Calculated properties

Task: estimate the harmonic free energies on optB88-vdW//rev-vdW-DF2 result for a layer of Br adatoms on the Si-terminated HfSi(210) surface (b < c < a setting) (surface cell area 1.07 nm²) (remark: not checked against measurements; rough, and ignores reactions).
Answer: equilibrium areal density of the adsorbate at 200 °C and a Br₂ pressure of 10 Pa 8.4 per nm², equilibrium areal density of the adsorbate at 300 °C and a Br₂ pressure of 10 Pa 7.5 per nm² and equilibrium areal density of the adsorbate at 400 °C and a Br₂ pressure of 10 Pa 7.5 per nm²

Task: estimate the harmonic free energies on optB88-vdW//rev-vdW-DF2 result for NH₃ on NiAl(110) with mixed Al/Ni termination (surface cell area 0.94 nm²) (remark: not checked against measurements; rough, and ignores reactions).
Answer: equilibrium areal density of the adsorbate at 200 °C and a NH₃ pressure of 10 Pa 0.0 per nm², equilibrium areal density of the adsorbate at 300 °C and a NH₃ pressure of 10 Pa 0.0 per nm² and equilibrium areal density of the adsorbate at 400 °C and a NH₃ pressure of 10 Pa 0.0 per nm²